Simulation summary

Within DFT-r2SCAN, neutral Ti_{Mo} in C2MoTi (space group R-3m) (28-atom host supercell) is found to have an electronic DOS in a window of about ±0.4 eV centered on the Fermi energy of 0.338 states/eV per atom. Within PBE+D3(BJ), Sb_{Se} (site 1 of 2) in NbS4Se4TiW2 (space group P-6m2) (with 25% antimony) is found to have an electronic DOS in a window of about ±0.4 eV centered on the Fermi energy of 0.549 states/eV per atom.